Computed values

hybrid DFT (HSE06) predicts that Co2Ni3Cu2 (space group Cm) (remark: doubtful) has a volume of 11.7 Å³/atom.

DFT (r2SCAN) predicts that ZnCd3Se3Te (space group Pm) has a calculated widest gap near the Fermi level of 1.141 eV and a calculated gap between filled and empty levels of 1.141 eV.

hybrid DFT (HSE06) gives a (110)-oriented Ru2TaTi3 surface (space group P4/mmm) (film 8.6 angstroms in thickness) a density of states within about 0.2 eV of the Fermi level of 0.527 states/eV per atom.

DFT (r2SCAN) predicts that a (101)-oriented In4Ba9 surface (space group I4/m) (film 16.2 angstroms in thickness) has a surface energy of 0.38 J/m2.

BEEF-vdW gives the point defect Al_Ga⁰ (4-fold site) in Al4Ga3AuBa2 (space group P-4m2) (pure-element reservoirs, 30-atom supercell) (remark: doubtful: it includes the strain energy of another functional's geometry) a formation energy of 0.20 eV.

PET-OMat-S (machine-learned potential) predicts that the (010) surface of Pd3Te2 (space group Ibam) (10.9 Å film) has a surface energy of 0.26 J/m2.

hybrid DFT (HSE06) gives a (10-10)-oriented AlZnNi4Hf2 surface (space group P-3m1) (film 3.5 angstroms in thickness) a work function of 3.66 eV.

DFT (r2SCAN) predicts that Sc4Sr2S5O3 (space group Amm2) has a mean distance from S to its 2 nearest neighbours of 2.517 Å.

r²SCAN+SOC gives a (100)-oriented MoHfGe surface (space group Pnma) (film 13.9 angstroms in thickness) a calculated band gap of 0.00 eV.

N12 predicts that Au substituting for Zn in Cu2ZnSnSe3Te (space group Cm) (1 in 4) has a density of states within about 0.4 eV of the Fermi level of 0.267 states/eV per atom.

r²SCAN+rVV10 gives a (010)-oriented Ni5Pt6Si surface (space group Cmmm) (film 11.5 angstroms in thickness) a work function of 5.25 eV.

r²SCAN+D3(BJ) predicts that an isolated sheet of ScSeCl (space group Pmmn) (2 layers thick) has a calculated smallest direct gap of 1.813 eV.

HSEsol predicts that RuAsO4 (space group I41md) (remark: doubtful: the run may have ended in a false, metastable or unconverged electronic or spin state) has a density of states within about 0.4 eV of the Fermi level of 0.220 states/eV per atom.

DFT (r2SCAN) predicts that the point defect V_Mo⁰ in Al5MoTi2 (space group P4/mmm) (pure-element reservoirs, 32-atom supercell) has a formation energy of 0.83 eV.

PET-OMat-S (machine-learned potential) gives AlCoIrMg (space group F-43m) (remark: without LO-TO splitting) a highest zone-center phonon frequency of 354 cm-1.

hybrid DFT (HSE06) predicts that a (100)-oriented Al2ZnSc2 surface (space group P4/mbm) (film 13.1 angstroms in thickness) has a work function of 3.50 eV.

r²SCAN-L gives a (001)-oriented ZnSr surface (space group Pnma) (film 6.2 angstroms in thickness) a work function of 2.73 eV.

HSE12s gives a (11-20)-oriented Mn2PbCl6 surface (space group P-31m) (film 9.7 angstroms in thickness) (remark: doubtful: it includes the strain energy of another functional's geometry) a surface energy of 0.20 J/m2.

DFT (LDA) predicts that the point defect Ni_Li in a sheet of LiH2N (8.33% Ni doping) (remark: doubtful) has an electron affinity of 4.09 eV.

r²SCAN+rVV10 predicts that AlNi9Ge2 (space group P4/mmm) has a density of states within about 0.4 eV of the Fermi level of 0.597 states/eV per atom, a spin polarisation near the Fermi level of -32.30 % and a largest spin moment on one atom of 0.340 μB.

DFT-PBEsol gives a film, in (001) orientation, of Hf4MgN5 (~9 Å thick ({100} of the parent cubic lattice), outermost Mg replaced by Ca) a density of states within about 0.2 eV of the Fermi level of 0.188 states/eV per atom.

vdW-DF-cx gives a sheet of TiZrTaSe6 (space group R3) (1 layer) (remark: doubtful: it includes the strain energy of another functional's geometry) a formation energy of -1.04 eV/atom.

DFT-PBEsol gives Mo3N2 (space group R-3c) a lowest optical phonon at the zone centre (negative if imaginary) of 142.2 cm⁻¹.

r²SCAN+D3(BJ) predicts that the point defect P_Te (site 5 of 5) in La2Te5 (space group P21/m) (sublattice concentration 1/20) has a density of states within about 0.4 eV of the Fermi level of 0.208 states/eV per atom.

hybrid DFT (HSE06) gives the point defect H_i⁰ in AlFe3Y2 (space group P63/mmc) (supercell of 36 atoms) (remark: doubtful: the cells may be in different spin or electronic states, so their differences needn't come from the stated change) a density of states within about 0.4 eV of the Fermi level of 0.477 states/eV per atom, a spin polarisation near the Fermi level of -27.45 %, a net spin moment of the cell of 41.43 μB and a largest spin moment on one atom of 2.888 μB.

DFT-PBEsol predicts that BiSnIn (space group F-43m) has a volume of 32.6 Å³/atom.

DFT-PBEsol predicts that InAlW2O8 (space group Cm) has an energy of mixing from WAlO4 and WInO4 in the C2/m structure of 15.62 meV/atom.

hybrid DFT (HSE06) gives the point defect Pt_Ga⁰ (site 1 of 3) in Ga4Pt3RuY2 (space group P-4m2) (pure-element reservoirs, 30-atom supercell) (remark: doubtful: it includes the strain energy of another functional's geometry) a formation energy of 0.64 eV.

DD-RSH-CAM gives the point defect Ga_Zn (site 1 of 2) in Zn2BeMgTe4 (space group P3m1) (sublattice concentration 1/8) (remark: doubtful) a calculated widest gap near the Fermi level of 1.246 eV, a net spin moment of the cell of 0.500 μB and a largest spin moment on one atom of 0.129 μB.

DFT (r2SCAN) predicts that GaTi4Ge7 (space group C2) has a lattice constant a of 5.181 Å, a lattice constant b of 5.181 Å and a lattice constant c of 14.49 Å.

SevenNet-0+D3(BJ) (machine-learned potential) gives HgCdZn2Se4 (space group I-42m) a volume of 25.8 Å³/atom.

PET-OMat-S (machine-learned potential) gives the point defect Pb_Ga (12-fold site) in Ga6Cu4La (space group P-6m2) (sublattice concentration 1/18) a substitution energy of 1.17 eV.